Calculations on one impact of a neutral 25 eV Ar atom on F-terminated Si(100)-(2×1) (one F per dimer atom) (incident along the normal, on a line that passes 1.28 Å from F 1.5 Å above the top and 1.26 Å from Si at the top, slab at 0 K) with r2SCAN+rVV10 on r2SCAN geometries (remark: not checked against measurements; one trajectory, not a mean) yield an energy of the relaxed post-impact slab and all outgoing species at rest, relative to the initial slab plus the isolated projectile of 1.73 eV.